Calculated properties

With Meep, on r2SCAN with the gap of HSE06, we obtain for BaBi2Ta2O9 in Fmm2 (gap: HSE06, wavelength: 242, period: 100, width: 30, height: 150) an extinction ratio of the wire-grid polariser at a wavelength of 242 nm of 6.3 dB and an optical transmission through the wire-grid polarizer (WGP) at 242 nm of 76 %.